Computed values

Calculations on Cu2Se3S in Pm with GGA-PBE yield an average distance from S to the nearest atom of 2.225 Å and an average distance from Se to the nearest atom of 2.315 Å.
Calculations on Li3PSeS3 in Cm with GGA-PBE yield an average distance from S to the nearest atom of 2.072 Å and an average distance from Se to the nearest atom of 2.234 Å.